First-principles data

| crystal | system | method | remark | percolation barrier for permeation through the glass, measured from the free gas [eV] | diffusion barrier (highest point on the lowest-barrier path through the glass, relative to the lowest-energy site) [eV] | ΔE_ZPE for the barrier to permeation [eV] |
|---|---|---|---|---|---|---|
| a-SiO2 (1 OH per 6 Si, Si36O75H6 supercell) | one NO molecule, at one cell's bottleneck, in a ring of 10 Si and 10 O atoms, centred 2.34 Å from the nearest atom of the undisturbed glass, closest contact N to O 2.51 Å | r2SCAN+rVV10 | not checked against measurements; the glass is a bond-switching model; the search can miss sites where the gas takes an electron or reacts | 0.18 | 0.54 | 0.04 |